Q: What does r2SCAN meta-GGA give for La2Pd3Ga4Si (space group P-4m2)?
A: The imaginary dielectric function ε2 (interband only) at 3 eV is 9.1 and the imaginary dielectric function ε2 (interband only) at 5 eV is 7.7.